We ran r²SCAN+U+rVV10 on ZnCoCl4 in C2221 and found that its energy above the hull (EAH) is 50 meV/atom and its calculated density is 3.02 g/cc. When Cu2MgSnTe4 in I-4 is calculated with r²SCAN+rVV10 shifted to the HSE06 gap, the n_o(589 nm) is 2.76 and the index of refraction along c at a wavelength of 589 nm is 2.71.